Calculated properties

NaLiTi2Ir2Sn2 (No. 115); r2SCANh (remark: doubtful: it includes the strain energy of another functional's geometry); energy of mixing from LiTiIrSn and NaTiIrSn in the F-43m structure: 9.173 meV/atom